Relaxed structures from a DFT study of Hf at the coincidence interface of Cu(111) with Al-terminated α-Al2O3(0001)

They can include metastable forms and reference structures, such as a clean host or a free molecule. Learned potentials proposed many of the starting structures, and made any amorphous part.

A periodic cell (Al32Cu94HfO48), relaxed in r2SCAN with the first 29 atoms held:
175
Lattice="8.8491 2.1896 0 -6.3208 6.5688 0 0 0 25.072" pbc="T T T"
O 0.329 1.472 20.946
O -5.209 5.547 20.946
O 1.09 8.306 20.946
O -2.054 2.278 20.986
O 4.766 2.576 20.965
O 2.378 3.343 20.965
O -0.176 3.919 20.971
O -2.837 4.761 20.971
O 4.236 5.027 20.965
O 1.584 5.838 20.986
O -0.777 6.645 20.971
O -3.319 7.209 20.986
Al 1.89 1.812 21.514
Al 6.335 2.918 21.514
Al -1.263 5.108 21.515
Al 3.155 6.215 21.514
Cu -2.489 2.88 23.58
Cu 0.013 2.957 23.582
Cu -3.765 5.079 23.582
Cu 1.279 5.161 23.58
Cu -2.58 7.284 23.58
Cu -0.038 7.289 23.582
Cu 2.517 2.939 23.73
Cu 5.046 2.898 23.73
Cu 3.817 5.109 23.73
Cu 1.235 0.764 23.788
Cu 7.571 2.875 23.788
Cu 2.574 7.307 23.788
Cu -1.263 5.108 23.91
Cu -1.215 2.193 0.639
Cu 3.81 2.161 0.65
Cu -3.742 6.521 0.634
Cu 1.269 6.543 0.64
Cu 6.347 2.143 0.68
Cu 1.283 2.184 0.684
Cu -2.524 4.316 0.683
Cu 0.079 4.349 0.667
Cu 5.103 4.348 0.653
Cu 2.566 4.371 0.658
Cu -6.287 6.547 0.72
Cu -1.247 6.592 0.682
Cu 3.851 6.553 0.679
Cu 0.063 1.419 2.726
Cu 2.587 1.41 2.699
Cu 5.111 1.428 2.724
Cu -1.199 3.606 2.71
Cu 1.333 3.608 2.723
Cu 3.856 3.606 2.707
Cu 6.392 3.605 2.703
Cu -4.986 5.791 2.724
Cu -2.467 5.788 2.71
Cu 0.055 5.793 2.703
Cu 2.588 5.801 2.703
Cu 5.113 5.782 2.736
Cu 1.323 7.979 2.722
Cu 1.365 0.663 4.768
Cu -2.435 2.85 4.781
Cu 0.083 2.847 4.768
Cu 2.611 2.864 4.762
Cu 5.146 2.861 4.769
Cu 7.68 2.855 4.774
Cu -3.699 5.044 4.781
Cu -1.176 5.04 4.765
Cu 1.351 5.047 4.761
Cu 3.879 5.042 4.78
Cu -2.441 7.236 4.762
Cu 0.089 7.232 4.753
Cu 2.622 7.233 4.771
Cu 1.378 2.099 6.82
Cu 3.869 2.129 6.799
Cu 6.44 2.107 6.803
Cu -2.407 4.297 6.835
Cu 0.111 4.263 6.8
Cu 2.64 4.314 6.842
Cu 5.178 4.281 6.843
Cu -6.175 6.49 6.811
Cu -3.656 6.488 6.845
Cu -1.142 6.482 6.799
Cu 1.384 6.482 6.812
Cu 3.909 6.484 6.835
Cu -1.155 2.088 6.862
Cu 5.104 1.414 8.755
Cu 0.156 5.646 8.799
Cu 1.468 7.961 8.801
Cu 0.154 1.339 8.902
Cu 2.654 1.346 8.936
Cu -1.149 3.529 8.901
Cu 1.431 3.542 8.864
Cu 3.926 3.563 8.898
Cu -4.884 5.731 8.886
Cu 5.211 5.71 8.855
Cu -2.327 5.76 8.909
Cu 2.661 5.761 8.945
Cu 6.47 3.501 8.974
Cu 0.076 7.216 10.506
Cu 0.226 2.813 10.831
Cu -3.564 4.91 10.825
Cu 2.695 2.79 10.943
Cu 3.986 5.019 10.932
Cu 1.435 0.596 11.014
Cu -2.391 2.772 11.028
Cu -1.033 4.958 11.05
Cu 2.711 7.227 11.027
Cu 5.206 2.734 11.052
Cu 1.458 4.987 11.105
Cu 7.78 2.759 11.168
Cu -2.324 7.139 11.156
Cu -0.838 2.492 12.832
Cu 3.817 3.664 12.842
Cu -3.815 5.962 12.83
Hf 0.625 6.927 12.848
Al 0.068 0.134 13.565
Al 4.245 1.128 13.608
Al 1.299 4.253 13.57
Al 5.658 5.492 13.592
O 0.728 2.833 14.343
O -4.245 4.489 14.307
O 0.225 5.543 14.306
O 2.02 7.315 14.284
O -0.414 7.982 14.268
O -1.083 1.154 14.391
O 3.312 2.325 14.39
O -1.648 3.625 14.357
O 5.181 3.99 14.356
O 2.777 4.732 14.365
O -2.382 6.18 14.399
O -4.757 6.924 14.388
Al 1.867 1.846 15.344
Al 6.285 2.938 15.3
Al -1.287 5.1 15.305
Al 3.166 6.219 15.281
Al -0.659 2.555 15.631
Al 3.768 3.673 15.639
Al -3.796 5.851 15.636
Al 0.618 6.933 15.748
O 7.286 1.906 16.535
O 4.931 2.576 16.534
O -0.289 4.102 16.535
O 4.132 5.201 16.549
O 1.78 5.865 16.537
O -0.888 6.475 16.547
O 3.529 7.575 16.524
O 2.861 0.813 16.571
O 0.5 1.5 16.566
O 2.275 3.2 16.569
O 6.695 4.282 16.558
O -2.652 4.775 16.559
Al -0.005 0.01 17.468
Al 4.404 1.105 17.48
Al 1.251 4.379 17.48
Al 5.678 5.479 17.473
Al 1.888 1.831 17.932
Al 6.307 2.931 17.921
Al -1.279 5.106 17.925
Al 3.163 6.205 17.915
O 2.108 7.396 18.746
O -0.984 1.038 18.758
O 3.446 2.136 18.774
O 0.842 3.024 18.766
O -1.782 3.608 18.769
O 5.266 4.118 18.767
O -4.136 4.329 18.76
O 2.641 4.711 18.766
O 0.283 5.419 18.76
O -2.309 6.307 18.77
O -4.939 6.892 18.761
O -0.516 7.989 18.753
Al -0.639 2.554 19.815
Al 3.789 3.652 19.824
Al -3.792 5.843 19.815
Al 0.632 6.932 19.812
Al -0.001 0 20.033
Al 5.679 5.478 20.049
Al 4.431 1.101 20.051
Al 1.265 4.371 20.05

A periodic cell (Al32Cu94HfO48), relaxed in r2SCAN with the first 29 atoms held:
175
Lattice="8.8491 2.1896 0 -6.3208 6.5688 0 0 0 25.072" pbc="T T T"
O 0.329 1.472 20.946
O -5.209 5.547 20.946
O 1.09 8.306 20.946
O -2.054 2.278 20.986
O 4.766 2.576 20.965
O 2.378 3.343 20.965
O -0.176 3.919 20.971
O -2.837 4.761 20.971
O 4.236 5.027 20.965
O 1.584 5.838 20.986
O -0.777 6.645 20.971
O -3.319 7.209 20.986
Al 1.89 1.812 21.514
Al 6.335 2.918 21.514
Al -1.263 5.108 21.515
Al 3.155 6.215 21.514
Cu -2.489 2.88 23.58
Cu 0.013 2.957 23.582
Cu -3.765 5.079 23.582
Cu 1.279 5.161 23.58
Cu -2.58 7.284 23.58
Cu -0.038 7.289 23.582
Cu 2.517 2.939 23.73
Cu 5.046 2.898 23.73
Cu 3.817 5.109 23.73
Cu 1.235 0.764 23.788
Cu 7.571 2.875 23.788
Cu 2.574 7.307 23.788
Cu -1.263 5.108 23.91
Cu -1.249 2.213 0.651
Cu 1.249 2.206 0.693
Cu 3.779 2.183 0.664
Cu 6.316 2.164 0.693
Cu -2.556 4.341 0.688
Cu 0.048 4.371 0.688
Cu 2.533 4.394 0.664
Cu 5.071 4.367 0.664
Cu -3.776 6.543 0.651
Cu -6.319 6.567 0.732
Cu -1.279 6.611 0.688
Cu 1.238 6.566 0.65
Cu 3.818 6.574 0.693
Cu 2.522 1.448 2.721
Cu 0 1.461 2.75
Cu 5.049 1.465 2.747
Cu -1.259 3.649 2.727
Cu 1.278 3.647 2.747
Cu 3.793 3.645 2.725
Cu 6.331 3.642 2.721
Cu -5.051 5.831 2.749
Cu -2.525 5.827 2.727
Cu -0.006 5.835 2.727
Cu 2.526 5.843 2.721
Cu 5.052 5.822 2.747
Cu 1.26 8.02 2.749
Cu 1.264 0.72 4.809
Cu -2.524 2.91 4.793
Cu -0.002 2.916 4.798
Cu 2.529 2.912 4.796
Cu 5.055 2.916 4.796
Cu 7.586 2.916 4.809
Cu -3.791 5.102 4.798
Cu -1.265 5.103 4.799
Cu 1.263 5.11 4.794
Cu 3.788 5.101 4.796
Cu -2.535 7.289 4.793
Cu -0.004 7.29 4.797
Cu 2.523 7.294 4.81
Cu -1.269 2.184 6.883
Cu 1.258 2.179 6.854
Cu 3.778 2.179 6.856
Cu 6.321 2.181 6.854
Cu -2.532 4.377 6.854
Cu -0.009 4.369 6.854
Cu 2.528 4.382 6.856
Cu 5.06 4.363 6.856
Cu -3.795 6.561 6.883
Cu -1.264 6.558 6.854
Cu 1.259 6.56 6.881
Cu 3.787 6.566 6.854
Cu 2.524 8.751 6.883
Cu -0.003 1.453 8.94
Cu 5.029 1.45 8.876
Cu 3.787 3.639 8.903
Cu -1.303 3.668 8.937
Cu 1.273 3.662 8.878
Cu -5.059 5.827 8.942
Cu -2.493 5.846 8.937
Cu -0.012 5.787 8.935
Cu 5.064 5.809 8.877
Cu 1.257 8.019 8.941
Cu 2.501 1.455 8.96
Cu 6.324 3.62 8.961
Cu 2.538 5.847 8.958
Cu 0.05 3.034 10.86
Cu -3.712 4.987 10.864
Cu -0.14 7.268 10.861
Cu 5.026 2.849 10.969
Cu 2.49 2.96 10.971
Cu 3.852 5.101 10.966
Cu 1.21 0.736 11.062
Cu -2.51 2.868 11.059
Cu 7.592 2.854 11.063
Cu 1.284 5.135 11.057
Cu -2.576 7.289 11.056
Cu 2.567 7.321 11.058
Hf -1.264 5.101 12.348
Cu -0.851 2.3 12.816
Cu 3.793 3.644 12.843
Cu -3.897 6.143 12.817
Cu 0.954 6.864 12.816
Al 4.525 1.242 13.512
Al 1.347 4.213 13.513
Al 5.509 5.48 13.513
Al 2.53 8.755 13.615
O -1.696 3.744 14.066
O 0.13 5.41 14.062
O -2.225 6.159 14.063
O -1.046 1.17 14.407
O 3.385 2.256 14.359
O 0.761 2.829 14.376
O 5.2 3.986 14.358
O -4.246 4.491 14.376
O 2.795 4.694 14.359
O -4.779 6.885 14.407
O 2.035 7.261 14.406
O -0.304 7.996 14.376
Al 1.926 1.819 15.307
Al 6.309 2.942 15.307
Al -1.263 5.106 15.282
Al 3.145 6.177 15.307
Al 3.793 3.646 15.633
Al -0.57 2.502 15.661
Al -3.866 5.808 15.662
Al 0.646 7.01 15.662
O 2.911 0.771 16.515
O -0.287 4.085 16.484
O 6.725 4.32 16.515
O -2.636 4.772 16.485
O 1.744 5.849 16.515
O -0.867 6.463 16.484
O 0.554 1.464 16.582
O 7.304 1.933 16.582
O 4.953 2.591 16.559
O 2.299 3.171 16.558
O 4.128 5.179 16.559
O 3.522 7.544 16.582
Al -3.163 3.287 17.459
Al 1.263 4.371 17.459
Al -6.32 6.567 17.5
Al -1.89 7.663 17.459
Al 1.901 1.824 17.927
Al 6.319 2.92 17.927
Al -1.263 5.107 17.91
Al 3.161 6.198 17.927
O 0.844 3.022 18.75
O -1.774 3.611 18.745
O -4.123 4.325 18.75
O 0.288 5.413 18.745
O -2.304 6.298 18.745
O -0.511 7.975 18.75
O -0.976 1.044 18.765
O 3.456 2.126 18.762
O 5.28 4.117 18.762
O 2.644 4.701 18.762
O -4.926 6.891 18.766
O 2.113 7.388 18.766
Al -0.636 2.555 19.817
Al 3.793 3.648 19.824
Al -3.788 5.841 19.817
Al 0.634 6.928 19.817
Al 4.433 1.099 20.047
Al 1.266 4.369 20.047
Al 5.681 5.476 20.047
Al -6.32 6.568 20.045

A periodic cell (Al32Cu94HfO48), relaxed in r2SCAN with the first 29 atoms held:
175
Lattice="8.8491 2.1896 0 -6.3208 6.5688 0 0 0 25.072" pbc="T T T"
O 0.329 1.472 20.946
O -5.209 5.547 20.946
O 1.09 8.306 20.946
O -2.054 2.278 20.986
O 4.766 2.576 20.965
O 2.378 3.343 20.965
O -0.176 3.919 20.971
O -2.837 4.761 20.971
O 4.236 5.027 20.965
O 1.584 5.838 20.986
O -0.777 6.645 20.971
O -3.319 7.209 20.986
Al 1.89 1.812 21.514
Al 6.335 2.918 21.514
Al -1.263 5.108 21.515
Al 3.155 6.215 21.514
Cu -2.489 2.88 23.58
Cu 0.013 2.957 23.582
Cu -3.765 5.079 23.582
Cu 1.279 5.161 23.58
Cu -2.58 7.284 23.58
Cu -0.038 7.289 23.582
Cu 2.517 2.939 23.73
Cu 5.046 2.898 23.73
Cu 3.817 5.109 23.73
Cu 1.235 0.764 23.788
Cu 7.571 2.875 23.788
Cu 2.574 7.307 23.788
Cu -1.263 5.108 23.91
Cu -1.251 2.212 0.636
Cu 3.774 2.18 0.649
Cu 2.529 4.393 0.649
Cu 5.068 4.365 0.649
Cu -3.78 6.54 0.635
Cu 1.232 6.565 0.634
Cu 1.244 2.204 0.679
Cu 6.313 2.161 0.679
Cu -2.56 4.336 0.673
Cu 0.047 4.37 0.674
Cu -1.286 6.611 0.674
Cu 3.815 6.573 0.68
Cu 2.527 8.755 0.723
Cu 2.515 1.443 2.695
Cu -0.007 1.459 2.73
Cu 5.04 1.462 2.719
Cu -1.263 3.645 2.7
Cu 1.271 3.646 2.719
Cu 3.786 3.642 2.696
Cu 6.326 3.64 2.696
Cu -5.057 5.828 2.73
Cu -2.536 5.823 2.699
Cu -0.013 5.837 2.7
Cu 2.517 5.842 2.696
Cu 5.047 5.818 2.719
Cu 1.253 8.017 2.728
Cu 1.255 0.715 4.78
Cu -2.528 2.907 4.754
Cu -0.007 2.913 4.767
Cu 2.518 2.908 4.752
Cu 5.046 2.911 4.752
Cu 7.578 2.913 4.78
Cu -3.801 5.093 4.767
Cu -1.274 5.098 4.751
Cu 1.25 5.111 4.754
Cu 3.78 5.098 4.752
Cu -2.547 7.279 4.753
Cu -0.017 7.29 4.766
Cu 2.512 7.291 4.78
Cu -1.267 2.184 6.84
Cu 1.253 2.17 6.816
Cu 3.765 2.165 6.788
Cu 6.308 2.182 6.815
Cu -2.532 4.37 6.806
Cu -0.024 4.372 6.806
Cu 2.512 4.38 6.788
Cu 5.056 4.359 6.789
Cu -3.807 6.539 6.84
Cu -1.282 6.541 6.805
Cu 1.233 6.563 6.837
Cu 3.77 6.555 6.812
Cu 2.513 8.744 6.851
Cu 5.017 1.42 8.796
Cu 3.774 3.629 8.78
Cu 1.245 3.663 8.799
Cu 5.067 5.813 8.795
Cu 0.003 1.436 8.907
Cu 2.502 1.406 8.89
Cu 6.34 3.645 8.892
Cu -1.312 3.653 8.9
Cu -5.087 5.806 8.909
Cu -2.514 5.837 8.906
Cu -0.022 5.783 8.903
Cu 2.48 5.851 8.882
Cu 1.238 8.033 8.91
Cu 5.054 2.833 10.776
Cu 2.452 2.917 10.784
Cu 0.024 2.982 10.801
Cu -3.764 5.007 10.814
Cu 3.812 5.131 10.763
Cu -0.114 7.267 10.811
Cu 1.21 0.714 11.068
Cu -2.596 2.841 11.135
Cu 7.579 2.865 11.069
Cu -1.288 5.082 11.07
Cu 1.313 5.08 11.133
Cu -2.571 7.34 11.125
Cu 2.532 7.305 11.055
Cu -0.82 2.368 12.81
Cu -3.854 6.074 12.814
Cu 0.874 6.863 12.812
Hf 3.795 3.651 12.875
Al -3.065 3.452 13.578
Al 1.073 4.373 13.58
Al -6.319 6.567 13.605
Al -1.796 7.496 13.573
O 3.428 2.232 14.281
O 0.787 2.848 14.335
O 5.202 4.041 14.288
O -4.244 4.46 14.335
O 2.75 4.672 14.287
O -0.335 8.013 14.334
O -1.056 1.159 14.381
O -1.566 3.624 14.393
O 0.174 5.586 14.394
O -2.396 6.114 14.393
O -4.785 6.901 14.38
O 2.052 7.26 14.379
Al 1.893 1.817 15.297
Al 6.329 2.916 15.298
Al 3.158 6.211 15.298
Al -1.263 5.108 15.359
Al -0.622 2.552 15.634
Al -3.797 5.831 15.635
Al 0.63 6.941 15.634
Al 3.794 3.649 15.753
O 2.887 0.815 16.537
O 4.948 2.571 16.533
O 2.283 3.187 16.532
O 6.7 4.28 16.538
O 4.149 5.188 16.534
O 1.793 5.85 16.538
O 0.527 1.487 16.558
O 7.298 1.9 16.557
O -0.281 4.08 16.575
O -2.645 4.771 16.574
O -0.864 6.473 16.575
O 3.555 7.558 16.557
Al -3.15 3.287 17.481
Al 1.258 4.384 17.481
Al -6.32 6.568 17.464
Al -1.897 7.653 17.481
Al 1.891 1.816 17.921
Al 6.331 2.917 17.921
Al -1.263 5.108 17.939
Al 3.158 6.212 17.921
O -0.97 1.043 18.758
O 3.451 2.134 18.757
O 0.858 3.018 18.762
O -1.776 3.606 18.775
O 5.276 4.109 18.758
O -4.133 4.316 18.762
O 2.653 4.702 18.757
O 0.294 5.415 18.775
O -2.308 6.303 18.775
O -4.93 6.886 18.758
O 2.111 7.395 18.759
O -0.514 7.99 18.762
Al -0.633 2.554 19.815
Al 3.793 3.648 19.822
Al -3.791 5.839 19.816
Al 0.634 6.931 19.816
Al -6.32 6.568 20.033
Al 4.432 1.1 20.051
Al 1.267 4.37 20.051
Al 5.681 5.476 20.051

A periodic cell (Al32Cu95HfO48), relaxed in r2SCAN with the first 29 atoms held:
176
Lattice="8.8491 2.1896 0 -6.3208 6.5688 0 0 0 25.072" pbc="T T T"
O 0.329 1.472 20.946
O -5.209 5.547 20.946
O 1.09 8.306 20.946
O -2.054 2.278 20.986
O 4.766 2.576 20.965
O 2.378 3.343 20.965
O -0.176 3.919 20.971
O -2.837 4.761 20.971
O 4.236 5.027 20.965
O 1.584 5.838 20.986
O -0.777 6.645 20.971
O -3.319 7.209 20.986
Al 1.89 1.812 21.514
Al 6.335 2.918 21.514
Al -1.263 5.108 21.515
Al 3.155 6.215 21.514
Cu -2.489 2.88 23.58
Cu 0.013 2.957 23.582
Cu -3.765 5.079 23.582
Cu 1.279 5.161 23.58
Cu -2.58 7.284 23.58
Cu -0.038 7.289 23.582
Cu 2.517 2.939 23.73
Cu 5.046 2.898 23.73
Cu 3.817 5.109 23.73
Cu 1.235 0.764 23.788
Cu 7.571 2.875 23.788
Cu 2.574 7.307 23.788
Cu -1.263 5.108 23.91
Cu -1.254 2.213 0.623
Cu 3.777 2.185 0.648
Cu 2.535 4.391 0.648
Cu 5.068 4.364 0.648
Cu -3.773 6.545 0.624
Cu 1.238 6.561 0.623
Cu 1.246 2.205 0.669
Cu 6.316 2.161 0.67
Cu -2.563 4.337 0.661
Cu 0.053 4.366 0.661
Cu -1.279 6.616 0.662
Cu 3.818 6.574 0.67
Cu 2.529 8.756 0.707
Cu -0.012 1.46 2.697
Cu 2.519 1.454 2.684
Cu 5.049 1.467 2.709
Cu -1.265 3.645 2.672
Cu 1.279 3.642 2.708
Cu 3.792 3.643 2.709
Cu 6.324 3.635 2.683
Cu -5.046 5.839 2.698
Cu -2.526 5.832 2.673
Cu -0.003 5.831 2.673
Cu 2.532 5.84 2.684
Cu 5.048 5.821 2.709
Cu 1.263 8.008 2.697
Cu 1.242 0.742 4.734
Cu -2.533 2.896 4.723
Cu -0.013 2.91 4.723
Cu 7.575 2.883 4.732
Cu -3.791 5.111 4.725
Cu -1.266 5.1 4.704
Cu 1.277 5.106 4.724
Cu -2.543 7.3 4.724
Cu 0.004 7.281 4.724
Cu 2.553 7.297 4.736
Cu 2.524 2.916 4.772
Cu 5.051 2.907 4.772
Cu 3.796 5.1 4.772
Cu -1.281 2.105 6.736
Cu -2.537 4.362 6.725
Cu 0.004 4.369 6.723
Cu -3.853 6.603 6.742
Cu -1.274 6.565 6.725
Cu 1.326 6.582 6.743
Cu 6.31 2.146 6.816
Cu 1.234 2.2 6.815
Cu 3.763 2.178 6.832
Cu 5.066 4.348 6.833
Cu 2.536 4.389 6.832
Cu 3.818 6.569 6.816
Cu 2.524 8.746 6.813
Cu -1.277 3.497 8.636
Cu -2.645 5.904 8.647
Cu 0.111 5.884 8.645
Cu 5.007 1.423 8.847
Cu 1.261 3.69 8.848
Cu 5.098 5.802 8.848
Cu -0.001 1.418 8.884
Cu 2.476 1.478 8.938
Cu 3.787 3.636 8.888
Cu 6.313 3.582 8.94
Cu -5.084 5.834 8.889
Cu 2.571 5.85 8.936
Cu 1.278 8.03 8.887
Cu -1.274 5.081 10.248
Cu 0 2.997 10.786
Cu -3.716 5.037 10.798
Cu -0.096 7.231 10.79
Cu 3.849 5.103 10.944
Cu 5.03 2.841 10.952
Cu 2.484 2.95 10.953
Cu 2.576 7.311 11.045
Cu 1.205 0.741 11.051
Cu 7.581 2.839 11.054
Cu -2.504 2.911 11.088
Cu 1.236 5.112 11.088
Cu -2.542 7.25 11.079
Hf -1.261 5.105 12.647
Cu -0.8 2.303 12.806
Cu 3.792 3.646 12.827
Cu -3.917 6.098 12.81
Cu 0.927 6.908 12.805
Al 4.481 1.238 13.559
Al 1.363 4.257 13.565
Al 5.537 5.447 13.565
Al -6.319 6.566 13.636
O -1.686 3.716 14.234
O 0.154 5.436 14.235
O -2.255 6.169 14.231
O -1.052 1.171 14.407
O 3.361 2.275 14.372
O 0.755 2.848 14.378
O 5.198 3.957 14.374
O -4.228 4.488 14.379
O 2.824 4.709 14.373
O -4.776 6.891 14.408
O 2.04 7.257 14.406
O -0.317 7.984 14.376
Al 1.908 1.826 15.32
Al 6.314 2.923 15.32
Al 3.159 6.192 15.32
Al -1.264 5.108 15.419
Al 3.794 3.647 15.648
Al -0.595 2.519 15.655
Al -3.839 5.822 15.657
Al 0.643 6.979 15.654
O 2.904 0.783 16.534
O 6.719 4.309 16.533
O 1.758 5.85 16.533
O 0.541 1.472 16.579
O 7.303 1.917 16.578
O 4.95 2.584 16.568
O 2.294 3.178 16.567
O -0.29 4.072 16.551
O -2.647 4.782 16.551
O 4.136 5.181 16.567
O -0.854 6.469 16.551
O 3.536 7.552 16.579
Al 4.426 1.099 17.479
Al 1.269 4.374 17.478
Al 5.685 5.47 17.478
Al -6.32 6.567 17.492
Al 1.898 1.825 17.93
Al 6.32 2.918 17.929
Al 3.163 6.201 17.929
Al -1.263 5.108 17.971
O -0.975 1.042 18.766
O 3.453 2.128 18.769
O 0.848 3.02 18.763
O -1.777 3.605 18.77
O 5.28 4.113 18.769
O -4.127 4.323 18.763
O 2.647 4.703 18.769
O 0.295 5.414 18.77
O -2.308 6.304 18.77
O -4.928 6.891 18.766
O 2.114 7.39 18.766
O -0.511 7.98 18.764
Al -0.634 2.552 19.821
Al 3.793 3.648 19.825
Al -3.792 5.841 19.821
Al 0.636 6.931 19.821
Al -6.32 6.568 20.041
Al 4.433 1.101 20.054
Al 1.268 4.369 20.054
Al 5.68 5.476 20.054

A periodic cell (Al32Cu95HfO48), relaxed in r2SCAN with the first 29 atoms held:
176
Lattice="8.8491 2.1896 0 -6.3208 6.5688 0 0 0 25.072" pbc="T T T"
O 0.329 1.472 20.946
O -5.209 5.547 20.946
O 1.09 8.306 20.946
O -2.054 2.278 20.986
O 4.766 2.576 20.965
O 2.378 3.343 20.965
O -0.176 3.919 20.971
O -2.837 4.761 20.971
O 4.236 5.027 20.965
O 1.584 5.838 20.986
O -0.777 6.645 20.971
O -3.319 7.209 20.986
Al 1.89 1.812 21.514
Al 6.335 2.918 21.514
Al -1.263 5.108 21.515
Al 3.155 6.215 21.514
Cu -2.489 2.88 23.58
Cu 0.013 2.957 23.582
Cu -3.765 5.079 23.582
Cu 1.279 5.161 23.58
Cu -2.58 7.284 23.58
Cu -0.038 7.289 23.582
Cu 2.517 2.939 23.73
Cu 5.046 2.898 23.73
Cu 3.817 5.109 23.73
Cu 1.235 0.764 23.788
Cu 7.571 2.875 23.788
Cu 2.574 7.307 23.788
Cu -1.263 5.108 23.91
Cu -1.229 2.196 0.629
Cu 3.795 2.157 0.636
Cu 5.09 4.347 0.638
Cu 2.551 4.374 0.643
Cu -3.758 6.519 0.622
Cu 1.254 6.546 0.631
Cu 6.332 2.142 0.669
Cu 1.266 2.187 0.672
Cu -2.54 4.316 0.663
Cu 0.069 4.353 0.659
Cu -1.261 6.593 0.671
Cu 3.836 6.554 0.666
Cu 2.544 8.739 0.711
Cu 0.032 1.425 2.711
Cu 2.556 1.405 2.673
Cu 5.083 1.425 2.708
Cu -1.222 3.617 2.682
Cu 1.311 3.611 2.703
Cu 3.829 3.599 2.672
Cu 6.365 3.606 2.679
Cu -5.02 5.791 2.7
Cu -2.494 5.787 2.681
Cu 0.028 5.8 2.691
Cu 2.558 5.805 2.679
Cu 5.086 5.781 2.698
Cu 1.291 7.983 2.712
Cu 1.311 0.66 4.736
Cu -2.464 2.864 4.72
Cu 0.046 2.866 4.737
Cu 2.58 2.851 4.721
Cu 5.11 2.854 4.731
Cu -3.745 5.042 4.726
Cu 3.839 5.031 4.714
Cu -1.216 5.056 4.741
Cu 1.311 5.057 4.736
Cu -2.485 7.227 4.728
Cu 2.569 7.234 4.744
Cu 7.631 2.865 4.757
Cu 0.048 7.239 4.754
Cu 5.157 4.296 6.736
Cu 3.847 6.452 6.744
Cu -1.203 2.12 6.813
Cu 1.32 2.102 6.755
Cu 3.846 2.097 6.756
Cu 6.384 2.115 6.813
Cu -2.463 4.317 6.773
Cu 0.048 4.307 6.777
Cu 2.588 4.3 6.757
Cu -3.732 6.474 6.785
Cu -1.199 6.498 6.796
Cu 1.322 6.488 6.825
Cu 2.583 8.666 6.784
Cu 3.935 3.584 8.702
Cu 0.073 1.336 8.806
Cu 2.585 1.346 8.817
Cu 5.088 1.39 8.828
Cu 1.328 3.57 8.756
Cu -5.004 5.65 8.757
Cu 5.161 5.714 8.759
Cu 6.433 3.537 8.93
Cu -1.219 3.568 8.855
Cu 0.065 5.704 8.862
Cu 2.577 5.718 8.884
Cu -2.419 5.776 8.861
Cu 1.345 7.941 8.879
Cu 2.723 2.967 10.627
Cu 1.309 0.408 10.749
Cu -3.669 4.902 10.729
Cu -0.035 7.189 10.748
Cu 0.165 2.809 10.754
Cu 3.939 5.056 10.808
Cu 5.151 2.788 10.948
Cu -2.468 2.801 11.014
Cu -1.174 4.965 11.012
Cu 2.553 7.147 11.008
Cu 7.712 2.772 11.114
Cu 1.349 4.967 11.145
Cu -2.49 7.207 11.091
Hf 1.856 1.889 12.703
Cu 3.81 3.748 12.743
Cu -0.9 2.419 12.775
Cu -3.763 5.873 12.779
Cu 0.85 6.871 12.784
Al 8.704 2.157 13.58
Al -3.171 3.303 13.626
Al 1.267 4.534 13.638
Al -1.8 7.58 13.573
O 1.462 0.449 14.249
O 3.305 2.186 14.254
O 0.869 2.903 14.273
O -4.227 4.509 14.328
O -0.318 8.015 14.327
O -1.064 1.193 14.417
O -1.614 3.613 14.375
O 5.168 3.979 14.353
O 2.818 4.715 14.398
O 0.168 5.592 14.403
O -2.401 6.176 14.418
O 2.041 7.249 14.398
Al 6.288 2.921 15.304
Al -1.272 5.109 15.327
Al 3.172 6.225 15.317
Al 1.889 1.837 15.444
Al 3.797 3.7 15.64
Al -0.688 2.557 15.655
Al -3.762 5.817 15.65
Al 0.62 6.943 15.651
O 4.908 2.572 16.522
O -0.27 4.078 16.543
O 3.559 7.602 16.527
O 2.862 0.796 16.561
O 0.502 1.51 16.559
O 7.284 1.909 16.562
O 2.304 3.198 16.561
O 6.681 4.279 16.569
O -2.634 4.761 16.575
O 4.147 5.212 16.563
O 1.789 5.878 16.57
O -0.876 6.471 16.577
Al 4.423 1.097 17.481
Al 8.836 2.193 17.47
Al -3.165 3.289 17.498
Al 1.261 4.394 17.481
Al 6.317 2.924 17.923
Al -1.267 5.115 17.933
Al 3.157 6.205 17.927
Al 1.893 1.831 17.98
O -0.975 1.045 18.76
O 3.454 2.135 18.772
O 0.845 3.027 18.767
O -1.777 3.612 18.775
O 5.272 4.113 18.771
O -4.137 4.327 18.767
O 2.647 4.703 18.771
O 0.289 5.416 18.773
O -2.313 6.308 18.773
O -4.938 6.891 18.763
O 2.114 7.399 18.757
O -0.516 7.992 18.762
Al -0.639 2.556 19.821
Al 3.794 3.652 19.83
Al -3.79 5.84 19.822
Al 0.633 6.932 19.816
Al 8.848 2.189 20.038
Al 4.434 1.1 20.055
Al 1.266 4.372 20.055
Al 5.68 5.477 20.056
